formula, symmetry, theory, remark, result
rhombohedral Hf₂CSe, "R-3m, No. 166", GGA-PBEsol, -, elastic stiffness constant C13 101.3 GPa; elastic stiffness constant C33 301.1 GPa; elastic stiffness constant C44 105.0 GPa; ħω_p (directional average) 2.741 eV; free-carrier plasma energy in the ab plane 3.257 eV; ρλ perpendicular to the c-axis 22.18 10⁻¹⁶ Ω m²
rhombohedral BaNi₂Si, "R-3m, No. 166", HSE, -, elastic stiffness constant C13 33.31 GPa; elastic stiffness constant C33 124.2 GPa; elastic stiffness constant C44 11.09 GPa; Poisson's ratio from the Hill-averaged bulk and shear moduli 0.338; aggregate compressional wave velocity VP 4.369 km/s; shear sound speed (polycrystalline) 2.159 km/s
SrPdP, P-6m2, GGA-PBEsol, -, elastic stiffness constant C13 43.90 GPa; elastic stiffness constant C33 102.8 GPa; elastic stiffness constant C44 33.03 GPa; ħω_p (directional average) 4.925 eV; free-carrier plasma energy in the ab plane 5.914 eV; intraband plasma frequency ωp (E ∥ c) 1.681 eV
trigonal TiSi₃C₄, "P3m1, No. 156", GGA-PBEsol, -, elastic stiffness constant C13 84.36 GPa; elastic stiffness constant C33 450.4 GPa; elastic stiffness constant C44 37.28 GPa; Poisson's ratio from the Hill-averaged bulk and shear moduli 0.308; aggregate compressional wave velocity VP 9.752 km/s; shear sound speed (polycrystalline) 5.137 km/s
tetragonal MgHfGa₂, "P4/mmm, No. 123", DFT-LDA, -, elastic stiffness constant C13 70.15 GPa; elastic stiffness constant C33 197.7 GPa; elastic stiffness constant C44 67.87 GPa; Poisson's ratio from the Hill-averaged bulk and shear moduli 0.239; aggregate compressional wave velocity VP 4.739 km/s; shear sound speed (polycrystalline) 2.776 km/s
tetragonal Pd₂CuIn, "P4/mmm, No. 123", r²SCAN, -, elastic stiffness constant C13 133.5 GPa; elastic stiffness constant C33 199.4 GPa; elastic stiffness constant C44 78.68 GPa; Poisson's ratio from the Hill-averaged bulk and shear moduli 0.335; aggregate compressional wave velocity VP 4.658 km/s; shear sound speed (polycrystalline) 2.322 km/s
tetragonal Mg₂CoAg, "P4/mmm, No. 123", r²SCAN, "doubtful: a missing or small moment may come from starting with too little spin, or none", elastic stiffness constant C13 71.47 GPa; elastic stiffness constant C33 100.4 GPa; elastic stiffness constant C44 65.90 GPa
trigonal InGaAlP₃, "P3m1, No. 156", GGA-PBEsol, -, elastic stiffness constant C13 42.33 GPa; elastic stiffness constant C33 156.2 GPa; elastic stiffness constant C44 36.92 GPa; Poisson's ratio from the Hill-averaged bulk and shear moduli 0.272; empirically predicted hardness HV 6.333 GPa; aggregate compressional wave velocity VP 5.899 km/s
rhombohedral BaYTe₂, "R-3m, No. 166", GGA-PBEsol, -, elastic stiffness constant C13 39.49 GPa; elastic stiffness constant C33 72.25 GPa; elastic stiffness constant C44 42.83 GPa; ħω_p (directional average) 3.877 eV; free-carrier plasma energy in the ab plane 4.028 eV; intraband plasma frequency ωp (E ∥ c) 3.556 eV
rhombohedral Ti₂MnB₆, "R-3m, No. 166", GGA-PBEsol, -, elastic stiffness constant C13 107.6 GPa; elastic stiffness constant C33 391.7 GPa; elastic stiffness constant C44 201.7 GPa; largest on-site spin moment 1.999 Bohr magnetons; Poisson's ratio from the Hill-averaged bulk and shear moduli 0.161; aggregate compressional wave velocity VP 10.43 km/s
tetragonal FeIr₂Mg₃, "P4/mmm, No. 123", GGA-PBEsol, not the ground state, elastic stiffness constant C13 93.30 GPa; elastic stiffness constant C33 203.2 GPa; elastic stiffness constant C44 81.38 GPa; largest on-site spin moment 2.673 Bohr magnetons; Poisson's ratio from the Hill-averaged bulk and shear moduli 0.298
rhombohedral Sr₂BiI, "R-3m, No. 166", GGA-PBEsol, -, elastic stiffness constant C13 15.21 GPa; elastic stiffness constant C33 29.43 GPa; elastic stiffness constant C44 14.88 GPa; Poisson's ratio from the Hill-averaged bulk and shear moduli 0.255; aggregate compressional wave velocity VP 2.754 km/s; shear sound speed (polycrystalline) 1.579 km/s
Cd3Mg2SeTe4, R3m, GGA-PBEsol, -, elastic stiffness constant C13 28.14 GPa; elastic stiffness constant C33 64.93 GPa; elastic stiffness constant C44 11.00 GPa; Poisson's ratio from the Hill-averaged bulk and shear moduli 0.355; aggregate compressional wave velocity VP 3.414 km/s; shear sound speed (polycrystalline) 1.620 km/s
tetragonal Hf₂TaNi, "P4/mmm, No. 123", GGA-PBEsol, -, elastic stiffness constant C13 148.4 GPa; elastic stiffness constant C33 167.4 GPa; elastic stiffness constant C44 77.81 GPa; ħω_p (directional average) 4.618 eV; free-carrier plasma energy in the ab plane 5.128 eV; intraband plasma frequency ωp (E ∥ c) 3.375 eV
tetragonal ScPd₂Zn, "P4/mmm, No. 123", GGA-PBEsol, -, elastic stiffness constant C13 125.0 GPa; elastic stiffness constant C33 179.8 GPa; elastic stiffness constant C44 37.51 GPa; ħω_p (directional average) 4.782 eV; free-carrier plasma energy in the ab plane 3.736 eV; intraband plasma frequency ωp (E ∥ c) 6.378 eV
tetragonal ZnNi₂Ga, "P4/mmm, No. 123", GGA-PBEsol, -, elastic stiffness constant C13 170.4 GPa; elastic stiffness constant C33 177.0 GPa; elastic stiffness constant C44 111.8 GPa; ħω_p (directional average) 6.610 eV; free-carrier plasma energy in the ab plane 6.615 eV; intraband plasma frequency ωp (E ∥ c) 6.600 eV
tetragonal AuPd₂In, "P4/mmm, No. 123", r²SCAN, -, elastic stiffness constant C13 132.9 GPa; elastic stiffness constant C33 205.8 GPa; elastic stiffness constant C44 77.60 GPa; Poisson's ratio from the Hill-averaged bulk and shear moduli 0.335; aggregate compressional wave velocity VP 4.224 km/s; shear sound speed (polycrystalline) 2.105 km/s
LaCu2Si, R-3m, HSE, -, elastic stiffness constant C13 51.08 GPa; elastic stiffness constant C33 124.8 GPa; elastic stiffness constant C44 27.43 GPa; Poisson's ratio from the Hill-averaged bulk and shear moduli 0.295; aggregate compressional wave velocity VP 4.684 km/s; shear sound speed (polycrystalline) 2.524 km/s
TaRhCu2, I4/mmm, GGA-PBEsol, -, elastic stiffness constant C13 176.2 GPa; elastic stiffness constant C33 266.2 GPa; elastic stiffness constant C44 128.2 GPa; ħω_p (directional average) 4.935 eV; free-carrier plasma energy in the ab plane 5.608 eV; intraband plasma frequency ωp (E ∥ c) 3.187 eV
tetragonal Ba₂ScAuO₄, "P4/mmm, No. 123", GGA-PBEsol, -, elastic stiffness constant C13 48.81 GPa; elastic stiffness constant C33 232.4 GPa; elastic stiffness constant C44 12.09 GPa; Poisson's ratio from the Hill-averaged bulk and shear moduli 0.343
trigonal RbLi₂ScSb₂, "P-3m1, No. 164", SG4, -, elastic stiffness constant C13 11.68 GPa; elastic stiffness constant C33 40.61 GPa; elastic stiffness constant C44 14.83 GPa; Poisson's ratio from the Hill-averaged bulk and shear moduli 0.219; aggregate compressional wave velocity VP 3.689 km/s; shear sound speed (polycrystalline) 2.213 km/s
rhombohedral Mg₄S₂SeTe, "R3m, No. 160", GGA-PBEsol, -, elastic stiffness constant C13 32.19 GPa; elastic stiffness constant C33 80.64 GPa; elastic stiffness constant C44 11.51 GPa; Poisson's ratio from the Hill-averaged bulk and shear moduli 0.359; aggregate compressional wave velocity VP 4.787 km/s; shear sound speed (polycrystalline) 2.247 km/s
tetragonal Zn₄S₂SeTe, "I-42m, No. 121", GGA-PBEsol, -, elastic stiffness constant C13 53.65 GPa; elastic stiffness constant C33 90.25 GPa; elastic stiffness constant C44 39.84 GPa; Poisson's ratio from the Hill-averaged bulk and shear moduli 0.305; aggregate compressional wave velocity VP 4.586 km/s; shear sound speed (polycrystalline) 2.427 km/s
rhombohedral TiTaC, "R3m, No. 160", GGA-PBEsol, -, elastic stiffness constant C13 119.2 GPa; elastic stiffness constant C33 311.8 GPa; elastic stiffness constant C44 15.95 GPa; ħω_p (directional average) 4.592 eV; free-carrier plasma energy in the ab plane 4.315 eV; intraband plasma frequency ωp (E ∥ c) 5.102 eV
tetragonal Fe₄Al₃, "I4/mmm, No. 139", GGA-PBEsol, -, elastic stiffness constant C13 124.5 GPa; elastic stiffness constant C33 189.5 GPa; elastic stiffness constant C44 118.7 GPa; largest on-site spin moment 2.108 Bohr magnetons; Poisson's ratio from the Hill-averaged bulk and shear moduli 0.279; aggregate compressional wave velocity VP 6.152 km/s
trigonal TiSi₂C₃, "P3m1, No. 156", GGA-PBEsol, -, elastic stiffness constant C13 91.37 GPa; elastic stiffness constant C33 422.0 GPa; elastic stiffness constant C44 32.82 GPa; Poisson's ratio from the Hill-averaged bulk and shear moduli 0.321; aggregate compressional wave velocity VP 9.407 km/s; shear sound speed (polycrystalline) 4.828 km/s
tetragonal WIr₂In, "P4/mmm, No. 123", HSE, -, elastic stiffness constant C13 170.3 GPa; elastic stiffness constant C33 384.3 GPa; elastic stiffness constant C44 109.3 GPa; Poisson's ratio from the Hill-averaged bulk and shear moduli 0.292; aggregate compressional wave velocity VP 4.832 km/s; shear sound speed (polycrystalline) 2.619 km/s
GdTi2Mn3, P4/mmm, r²SCAN, not the ground state; doubtful, elastic stiffness constant C13 43.75 GPa; elastic stiffness constant C33 125.2 GPa; elastic stiffness constant C44 35.67 GPa; largest on-site spin moment 7.123 Bohr magnetons; Poisson's ratio from the Hill-averaged bulk and shear moduli 0.265; aggregate compressional wave velocity VP 4.162 km/s
tetragonal MnFe₂Pd₃, "P4/mmm, No. 123", r²SCAN, not the ground state, elastic stiffness constant C13 140.7 GPa; elastic stiffness constant C33 231.6 GPa; elastic stiffness constant C44 88.73 GPa; largest on-site spin moment 4.156 Bohr magnetons; Poisson's ratio from the Hill-averaged bulk and shear moduli 0.321; aggregate compressional wave velocity VP 5.141 km/s
rhombohedral InAlS₃, "R3c, No. 161", r²SCAN, -, elastic stiffness constant C13 51.34 GPa; elastic stiffness constant C33 147.2 GPa; elastic stiffness constant C44 34.42 GPa; Poisson's ratio from the Hill-averaged bulk and shear moduli 0.303; aggregate compressional wave velocity VP 6.002 km/s; shear sound speed (polycrystalline) 3.188 km/s
LaLuS2, R-3m, GGA-PBEsol, -, elastic stiffness constant C13 83.58 GPa; elastic stiffness constant C33 132.5 GPa; elastic stiffness constant C44 83.85 GPa; ħω_p (directional average) 5.482 eV; free-carrier plasma energy in the ab plane 5.475 eV; intraband plasma frequency ωp (E ∥ c) 5.497 eV
rhombohedral LaLu₄AgS₈, "R3m, No. 160", GGA-PBEsol, -, elastic stiffness constant C13 51.39 GPa; elastic stiffness constant C33 113.9 GPa; elastic stiffness constant C44 15.35 GPa; Poisson's ratio from the Hill-averaged bulk and shear moduli 0.368; aggregate compressional wave velocity VP 3.954 km/s; shear sound speed (polycrystalline) 1.808 km/s